First-principles data

## 4H-SiC, P-for-C substitution complexed with a Be-for-Si substitution (P_C–Be_Si), 4H polytype, charge +1, on the Si site with 4 C at 1.89 to 1.90 Å and the C site with 4 Si at 1.89 Å, atom: Be with 3 C at 1.79 to 1.85 Å and 1 P at 2.13 Å, part of the defect
DFT-r2SCAN results
remark: the ground state's spin is unsure
ground-state q_Bader(Be): 1.62 e

## cubic BN in F-43m, interstitial H complexed with a Be-for-B substitution (H_i–Be_B), charge 0, atom: Be with 1 H at 1.40 Å and 3 N at 1.56 to 1.63 Å, part of the defect
DFT-r2SCAN results
ground-state q_Bader(Be): 1.66 e